Simulation summary

According to transition-state theory on ωB97M-V//r2SCAN+rVV10, the reaction O-H* + HfCl4 → O-HfCl3* + HCl at a full inhibitor layer of butanethiol (bound by BuSH + NH2* → C4H9S* + NH3; 3.8 per nm²) on monoclinic HfO₂(001) (aminated, bridging NH₂: 3.8 nm⁻², bridging OH: 3.8 nm⁻²) (1.06 nm² cell, gas at 10 Pa) (remark: not checked against measurements; from a constrained structure, not a true saddle; the slab has a lower form; the top is only an upper limit; the top may be a constrained point on the way into the layer; with estimated vibrations) has a log10 k_fwd (k_fwd in s⁻¹, adsorbed reactant) at 250 °C of 8.4 and a log10 of the reactive sticking coefficient at 250 °C of -5.3.

According to r2SCAN+rVV10, MoF6 adsorbed on (111) face of TiN with a complete NH adlayer in the bulk-continuation nitrogen sites (0.93 nm² cell) (remark: crowded by its periodic images; the adsorbed molecule is an ion) has a d(F_ads–H_surf), shortest of 2.14 Å, a percentage elongation of the most stretched Mo-F bond of the adsorbate of 6 % and an adsorbate net charge from Bader analysis of -0.92 e.

According to optB88-vdW//r2SCAN+rVV10, the reaction O-H* + RuCpEt(CO)2 → O-Ru(C5H5)(CO)2* + C2H6 (RuCpEt(CO)2 = dicarbonyl(cyclopentadienyl)(ethyl)ruthenium) at a full inhibitor layer of acetic acid (bound by AcOH + OH* → C2H3O2* + H2O; 3.4 per nm²), less one molecule per cell, on a-SiO₂ slab with 4.1 surface OH per nm² (1.45 nm² cell) (remark: not checked against measurements; one patch of a glass that a learned potential made; the slab has a lower form) has a transition-state energy referenced to the reactants at infinite separation of 0.60 eV, an activation energy from the adsorbed state of 1.52 eV, an inhibitor-induced shift in transition-state energy (inhibited minus uninhibited surface, each at its best site) of 0.76 eV, an energy of the adsorbed products relative to the separated reactants of -1.06 eV and a reaction energy including product desorption, relative to the separated reactants of -0.65 eV.